DFT results

Ga₆As₅Sb (space group Pm, #6), In-on-Ga substitution (In_{Ga}) (site 2 of 6), 1 in every 24 substituted by r2SCAN → substitutional energy 0.22 eV
SrPdIn (space group Pnma, #62), Cd-on-Pd substitution (Cd_{Pd}), 1 in every 8 substituted by HSE06 (remark: doubtful: it includes the strain energy of another functional's geometry) → substitutional energy 1.12 eV
Ca₂AgO₆I (space group R3, #146), Pd-on-Ag substitution (Pd_{Ag}), 1 in every 4 substituted by PBEsol → substitutional energy 1.35 eV
Ti2Ru3Ga (space group P-3m1), Ge substituting for Ga, 1 in 6 by r2SCAN+SOC → substitutional energy -0.25 eV
SrBiAs (space group C2/c, #15), Ba-on-Sr substitution (Ba_{Sr}), 1 in every 10 substituted by HSE06 → substitutional energy -0.20 eV
hexagonal YInO₃ (space group P6₃cm, #185), Ge-on-O substitution (Ge_{O}) (site 3 of 4), 1 in every 18 substituted by r2SCAN → substitutional energy 8.97 eV
Nb₆VPd (space group I4/mmm, #139), Pt-on-Pd substitution (Pt_{Pd}), 1 in every 4 substituted by r2SCAN → substitutional energy -1.09 eV
Ti₂SiN (space group P6₃/mmc, #194), Bi-on-Si substitution (Bi_{Si}), 1 in every 8 substituted by HSE06 → substitutional energy 2.57 eV
Cu₂ZnSnO₄ (space group C2/m, #12), Ga-on-Zn substitution (Ga_{Zn}), 1 in every 4 substituted by r2SCAN → substitutional energy 0.18 eV
MnAl₆ (space group Cmcm, #63), Pt-on-Mn substitution (Pt_{Mn}), 1 in every 6 substituted by TPSS (remark: doubtful: it includes the strain energy of another functional's geometry) → substitutional energy -1.01 eV
H₆AlO₄Br (space group C2/c, #15), Te-on-Br substitution (Te_{Br}), 1 in every 4 substituted by BEEF-vdW (remark: doubtful: it includes the strain energy of another functional's geometry) → substitutional energy 3.03 eV
SrCaN4 (space group C2), Ba substituting for Sr, 1 in 4 by r2SCAN → substitutional energy 0.16 eV
Hg₂ZnS₂Se (space group Cm, #8), Te-on-S substitution (Te_{S}) (site 4 of 4), 1 in every 12 substituted by MS1 (remark: doubtful: it includes the strain energy of another functional's geometry) → substitutional energy 0.35 eV
BaCuAlSi₂ (space group I4̄m2, #119), Sn-on-Si substitution (Sn_{Si}), 1 in every 10 substituted by optB88-vdW → substitutional energy 0.12 eV
CaYPd₅Si₂ (space group P4/mmm, #123), La-on-Y substitution (La_{Y}), 1 in every 4 substituted by r2SCAN+SOC (remark: doubtful: it includes the strain energy of another functional's geometry) → substitutional energy 0.22 eV
bridgmanite (MgSiO₃) (space group Pnma, #62), S-on-O substitution (S_{O}) (4-fold site), 1 in every 24 substituted by PBEsol → substitutional energy 6.15 eV